Calculated properties

[r2SCAN-D4//ωB97X-D3(BJ)] the gas-phase ion-pair formation e⁻ + CoCl(tmeda) → CoCl⁻ + tmeda⁺ + e⁻, tmeda: tetramethylethylenediamine (remark: not checked against measurements): thermochemical threshold energy at 0 K = 7.37 eV
[r2SCAN-D4//ωB97X-D3(BJ)] gas-phase dissociative ionization e⁻ + GaCl2(SMe) → GaCl(SMe)⁺ + Cl + 2 e⁻ (remark: not checked against measurements): thermochemical threshold energy at 0 K = 11.66 eV
[PBE0-D3(BJ)//ωB97X-D3(BJ)] gas-phase dissociative ionization e⁻ + GaMeBr2 → GaMeBr + Br⁺ + 2 e⁻ (remark: not checked against measurements): thermochemical threshold energy at 0 K = 15.50 eV
[PBE0-D3(BJ)//ωB97X-D3(BJ)] the gas-phase ion-pair formation e⁻ + GeCl(OH)3 → GeCl(OH)2⁺ + OH⁻ + e⁻ (remark: not checked against measurements): thermochemical threshold energy at 0 K = 10.61 eV
[ωB97M-V//ωB97X-D3(BJ)] gas-phase ion-pair formation e⁻ + HMe-amd → CH3NCCH3⁺ + NHMe⁻ + e⁻, parent molecule: N,N'-dimethylacetamidine (remark: not checked against measurements): thermochemical threshold energy at 0 K = 9.06 eV
[r2SCAN-D4//ωB97X-D3(BJ)] gas-phase ion-pair formation e⁻ + CH2NHMe → NHMe⁺ (rearranged) + CH2⁻ + e⁻, parent molecule: methylaminomethyl radical (remark: not checked against measurements): thermochemical threshold energy at 0 K = 9.65 eV
[PBE0-D3(BJ)//ωB97X-D3(BJ)] gas-phase ion-pair formation e⁻ + Te(SiMe3)Cl → TeCl⁻ + SiMe3⁺ + e⁻ (remark: not checked against measurements): thermochemical threshold energy at 0 K = 6.81 eV
[CCSD(T)//ωB97X-D3(BJ)] the gas-phase dissociative ionization e⁻ + Ru(CO)(PF3) → Ru(CO)⁺ + PF3 + 2 e⁻ (remark: not checked against measurements; a large triples correction; a ground state's spin is unsure): thermochemical threshold energy at 0 K = 9.42 eV
[PBE0-D3(BJ)//ωB97X-D3(BJ)] gas-phase ion-pair formation e⁻ + BMe2(NEtMe) → BMe2⁻ + NEtMe⁺ (rearranged) + e⁻ (remark: not checked against measurements): thermochemical threshold energy at 0 K = 10.44 eV
[CCSD(T)//ωB97X-D3(BJ)] electron-impact cracking of GeHFCl gas to GeHCl⁺ + F + 2e⁻ (remark: not checked against measurements): thermochemical threshold energy at 0 K = 13.24 eV
[ωB97M-V//ωB97X-D3(BJ)] the gas-phase ion-pair formation e⁻ + BBr3(py) → BBr2(py)⁺ + Br⁻ + e⁻, py: pyridine (remark: not checked against measurements): thermochemical threshold energy at 0 K = 5.75 eV
[ωB97M-V//ωB97X-D3(BJ)] gas-phase ion-pair formation e⁻ + Y(SMe)3 → Y(SMe)2⁺ + SMe⁻ + e⁻ (remark: not checked against measurements): thermochemical threshold energy at 0 K = 7.79 eV
[ωB97M-V//ωB97X-D3(BJ)] gas-phase dissociative ionization e⁻ + HNiPr2 → NHiPr + iPr⁺ + 2 e⁻, parent molecule: diisopropylamine: thermochemical threshold energy at 0 K = 10.65 eV
[B2GP-PLYP-D3(BJ)//ωB97X-D3(BJ)] gas-phase ion-pair formation e⁻ + ZnMe(OSiH3) → ZnMe⁺ + SiH3O⁻ + e⁻ (remark: not checked against measurements): thermochemical threshold energy at 0 K = 8.78 eV
[r2SCAN-D4//ωB97X-D3(BJ)] gas-phase dissociative electron attachment e⁻ + InH(OMe) → In(OMe) + H⁻ (remark: not checked against measurements): thermochemical threshold energy at 0 K = 0.33 eV
[B2GP-PLYP-D3(BJ)//ωB97X-D3(BJ)] the gas-phase dissociative electron attachment e⁻ + Si(tBu)F3 → SiF3⁻ + tBu (remark: not checked against measurements): thermochemical threshold energy at 0 K = 1.55 eV